Within r2SCAN, Cl at the Σ7 (321)[-111] symmetric tilt grain boundary in fcc Cu (substituting for Cu 0.7 Å from the boundary plane, one solute atom per 0.96 nm²) (remark: this method missed its lab check) is found to have a dopant or impurity segregation energy, bulk Cu substitutional site as zero (negative if trapped) of -0.93 eV.